DFT results

tetragonal ordered In0.25Al0.75As (P-4m2) was studied in LDA, where its lowest q = 0 optical phonon frequency ν_opt (minus sign if imaginary) equals 57.40 1/cm.